Calculated properties

| crystal | symmetry | system | theory | result |
|---|---|---|---|---|
| In2SnSe (100) | I-42d, tetragonal | - | r2SCAN+rVV10 | surface energy per unit area 0.58 J m-2 |
| SrFeIrO6 | P312, trigonal | start: r²SCAN | spin-polarised G₀W₀@r2SCAN | energy separation from the CBM up to the lowest empty d state in one-shot GW on r2SCAN 0.00 eV |
| Ca4Au5Ge3 | P-6m2, hexagonal | - | r2SCAN meta-GGA | imaginary part of the interband dielectric function averaged over 800–2500 nm 26.5; spectrally averaged (700–1350 nm) volume-normalised absorption of a small nanosphere in water 5.83 μm² per μm³; spectrally averaged (400–700 nm) volume-normalised absorption of a small nanosphere in water 22.0 μm² per μm³ |
| MgHfN2 | I41/amd, tetragonal | - | r2SCAN meta-GGA | ΔE_f -1.70 eV atom⁻¹ |